YAgSSe (Cmm2) (+0.75% uniaxial strain along [010]) was studied in r2SCAN+D3(BJ)-ATM, where its V/N equals 22.9 Å^3/atom.